DFT results

When B4BiAsSb2 (space group Amm2) (ε_biax = -1.6% in the (001) plane) is calculated with DFT-LDA, the calculated band gap is 0.35 eV.
When Sr2Au2PAs (space group P-6m2) is calculated with PBEsol+D3, the elastic constant C44 is 32.54 GPa, the Poisson's ratio (Hill average) is 0.245, the longitudinal speed of sound in a polycrystal is 3.782 km/s, the transverse speed of sound in a polycrystal is 2.197 km/s and the elastic Debye temperature is 255.8 K.